Simulation summary

As7 Ga8 N1 (space group F4̄3m), electron carriers; HSE06 with spin–orbit coupling; Seebeck coefficient S at T = 600 K and doping concentration 1e+18 cm⁻³: -11 μV K⁻¹; Seebeck coefficient S at T = 600 K and doping concentration 1e+19 cm⁻³: -24 μV K⁻¹; Seebeck coefficient S at T = 600 K and doping concentration 1e+20 cm⁻³: -74 μV K⁻¹
zeta-vanadium pentoxide; r2SCAN; average phonon frequency of the V atoms: 356 cm-1; average phonon frequency of the O atoms: 448 cm-1